First-principles data

1. the gas-phase abstraction SiHCl3 + NH2 → SiCl3 + NH3: ωB97X-D3(BJ) bond length r(Si–H) (reactant 1, reacting bond) 1.47 angstrom, Mayer bond order (MBO) of the reactive Si–H bond in the first reactant 0.94, Hirshfeld charge of Si in the first reactant 0.35 e
2. transition state in the aqueous cleavage of the Si-H bond of Si(SiH3)(SnH3)(OH)-H (a cluster model of SiGeSn) by HF2⁻, 3 further explicit waters, etchant at 1 mol/L, direct path with no adduct; at this point: Si-F forms, Si-H breaks and 3 H transfers: B3LYP-D4/C-PCM Si-H bond distance (bond to the leaving group) 2.053 angstrom, imaginary frequency (absolute value) 774 1/cm, incipient Si–F bond length 1.722 angstrom, angle θ between the incipient bond and the bond to the leaving group (LG) 176 deg
3. gaseous SiHClBr, name: bromochlorosilyl radical: ωB97X-D3(BJ) r(Si-H) 1.485 angstrom, r(Si-Cl) 2.045 angstrom, r(Si-Br) 2.205 angstrom, bond angle ∠(Br–Si–Cl) 110 deg, bond angle ∠(Br–Si–H) 108 deg, bond angle ∠(Cl–Si–H) 108 deg
4. second transition state in the aqueous oxidation of the Si-H bond of SiH(GeH3)F-H (a cluster model of SiGe) by HO2⁻, 3 further explicit waters, etchant at 1 mol/L, multistep oxidation; at this point: H-O forms, Si-H breaks, O-O breaks and H transfer: B3LYP-D4/C-PCM Si-H bond distance (bond to the leaving group) 1.615 angstrom, imaginary frequency (absolute value) 691 1/cm